With HSE06, we obtain for Rh2CoMgN [P4/mmm] a calculated band-gap energy of 0.00 eV.
Calculations on RbH2PO3Se [Cm] with HSE06 yield a calculated band-gap energy of 5.11 eV.